Computed values

Calculations on an Al atom (bonded to 3 C, and to Ge of the surface) of intact adsorbed AlEt3 on clean Ge(100)-p(2×2) surface with asymmetric dimers (at a coverage of 0.78/nm²) with r2SCAN+rVV10 (remark: at best metastable, as a reacted form is lower) yield a shortest Al–C bond of 1.98 Å, a maximum bond distance r_max(Al–C) of 2.02 Å, a length of the Al-Ge bond to the substrate of 2.62 Å and a vertical offset Δz from the highest non-H atom of the pre-adsorption surface of 2.2 Å.

With r2SCAN+rVV10, we obtain for an Al atom (in C4H10AlO3; bonded to 2 C and O, and to 2 O of the surface) of the adsorbed product of the step O-AlEt2* + O3 → O-AlEt(CH2CH2-OOOH)* (earlier: AlEt3 monomer binds at O-H and loses Et as C2H6) on α-Al₂O₃ (0001) (hydroxylated, bridging OH: 15.3 nm⁻²) (at a coverage of 0.73/nm²) (remark: the product may have lower forms) a shortest Al–C bond of 2.01 Å, a maximum bond distance r_max(Al–C) of 2.03 Å, an Al–O bond length of 2.12 Å, a d_min(Al_ads–O_surf) of 1.81 Å, a longest Al–O(surf) bond length of 2.05 Å and a vertical offset Δz from the highest non-H atom of the pre-adsorption surface of 1.5 Å.